Computed values

Crystal & Method & VBD [V] & E_max at breakdown [MV/cm] \\
\hline
10 um 4H-Al3GaN4 (dopant conc. 8E+15 cm-3) & PBE bands corrected to HSE06 with PBE electron-phonon scattering, in energy-diffusion and device equations & 3950 & 4.79 \\